Computed values

[a mean-field microkinetic model on optB88-vdW//rev-vdW-DF2 (worse than guessing on published processes)] ScSi deposited by thermal ALD on Sc/Si-terminated ScSi(010) (axes c < a < b), ScCl3 then SiHCl3 then H2, doses: 10 Pa for 2 s then 100 Pa for 10 s then 100 Pa for 10 s, with 5 s purges (remark: this model missed its lab check; the model has no silicide that is richer in Si; some by-products' volatility is assumed; saturation is unsure, as dense layers rebuild the surface; no growth of ScSi; that may be false, as this functional puts deposition too far uphill): net Sc growth per cycle (200 °C) = 0.00 atoms/nm², net Sc growth per cycle (300 °C) = 0.00 atoms/nm², net Sc growth per cycle (400 °C) = 0.00 atoms/nm²